Q: What does HISS give for HfVNi4 (No. 59) (keeping the VMoNi4 lattice)?
A: The calculated energy band gap is 0.00 eV.

Task: estimate the PBEsol result for NaFe2Sb2 (No. 139) (uniaxial strain ε = +1.6% along [100]).
Answer: net magnetization 0.81 μB/atom